Simulation summary

* CuInZr in P6_3mc: SevenNet-l3i5 (machine-learned potential) (remark: doubtful: it relaxed to a cell whose proportions differ from the given one's by over 8%; without LO-TO splitting) top optical phonon 218 cm-1
* Au2Cs3I in Immm, on the lattice of Cs3Au2Br: DFT (LDA) (remark: without LO-TO splitting) top optical phonon 130 cm-1